TiN [Fm-3m, cubic], Li diffusion by exchange with a vacancy, on Ti's site, paired with a vacancy of Ti, rich limits set by the pure elements or spontaneous vacancies, ignoring other compounds; r2SCAN (remark: this method missed its lab check; diffusion in real samples may be far faster); activation energy of diffusion with equilibrium vacancies (Ti-rich) 5.59 eV; activation energy of diffusion with equilibrium vacancies (N-rich) 3.38 eV
NiAl [Pm-3m, cubic], Ge diffusion by exchange with a vacancy, on Al's site, paired with a vacancy of Al, rich limits set by the pure elements or spontaneous vacancies, ignoring other compounds; PBEsol on r2SCAN geometries (remark: the same calculation in r2SCAN missed its lab check; an upper bound; diffusion in real samples may be far faster); activation energy of diffusion with equilibrium vacancies (Ni-rich) 2.66 eV; activation energy of diffusion with equilibrium vacancies (Al-rich) 3.78 eV
TaC [Fm-3m, cubic], Cu diffusion by exchange with a vacancy, on C's site, paired with a vacancy of C, rich limits set by the pure elements or spontaneous vacancies, ignoring other compounds; r2SCAN (remark: this method missed its lab check; diffusion in real samples may be far faster); activation energy of diffusion with equilibrium vacancies (Ta-rich) 2.74 eV; activation energy of diffusion with equilibrium vacancies (C-rich) 3.38 eV
Ti3SiC2 [P63/mmc, hexagonal], Al diffusion by exchange with a vacancy, on Si's site, paired with a vacancy of Si; PBEsol on r2SCAN geometries (remark: the same calculation in r2SCAN missed its lab check; diffusion in real samples may be far faster); activation energy of diffusion with equilibrium vacancies (against bulk Si) 3.55 eV
WSi2 [I4/mmm, tetragonal], Al diffusion by exchange with a vacancy, on Si's site, paired with a vacancy of Si, rich limits set by the pure elements or spontaneous vacancies, ignoring other compounds; PBEsol on r2SCAN geometries (remark: the same calculation in r2SCAN missed its lab check; may not be converged with the cell's size; diffusion in real samples may be far faster); activation energy of diffusion with equilibrium vacancies (W-rich) 2.44 eV; activation energy of diffusion with equilibrium vacancies (Si-rich) 3.11 eV
Al3Sc [Pm-3m, cubic], Fe diffusion by exchange with a vacancy, on Al's site, paired with a vacancy of Al, rich limits set by the pure elements or spontaneous vacancies, ignoring other compounds; r2SCAN (remark: this method missed its lab check; diffusion in real samples may be far faster); activation energy of diffusion with equilibrium vacancies (Al-rich) 3.02 eV; activation energy of diffusion with equilibrium vacancies (Sc-rich) 2.37 eV
CuAl2 [I4/mcm, tetragonal], Zn diffusion by exchange with a vacancy, on Al's site, paired with a vacancy of Al, rich limits set by the pure elements or spontaneous vacancies, ignoring other compounds; PBEsol on r2SCAN geometries (remark: the same calculation in r2SCAN missed its lab check; diffusion in real samples may be far faster); activation energy of diffusion with equilibrium vacancies (Cu-rich) 1.78 eV; activation energy of diffusion with equilibrium vacancies (Al-rich) 2.04 eV
TiC [Fm-3m, cubic], Zn diffusion by exchange with a vacancy, on C's site, paired with a vacancy of C, rich limits set by the pure elements or spontaneous vacancies, ignoring other compounds; optB86b-vdW on r2SCAN geometries (remark: the same calculation in r2SCAN missed its lab check; diffusion in real samples may be far faster); activation energy of diffusion with equilibrium vacancies (Ti-rich) 2.76 eV; activation energy of diffusion with equilibrium vacancies (C-rich) 3.62 eV